crystal & space group & theory & remark & conduction-band effective mass [m0] \\
\hline
Cu3YLa2O6 & C2/m, #12 & GGA-PBEsol & doubtful & 0.71 \\
carbon diselenide & Pa-3, #205 & HSE06 hybrid DFT & - & 1.63 \\